DFT results

EtNH2 adsorbed on bare Ir(111), coverage 0.98 per nm², intact by rev-vdW-DF2 → shortest interfacial N-Ir bond, adsorbate N to substrate Ir 2.16 angstrom